DFT results

Within DFT (r2SCAN), C1 Sc6 Sn2 (#225) is found to have a plasma frequency ωp of 2.53 eV, an rms band velocity at the Fermi level of 2.35 ×10⁵ m/s, a ρ0λ product of 19.2 ×10⁻¹⁶ Ω m² and a degree of spin polarization of the current of 5 %.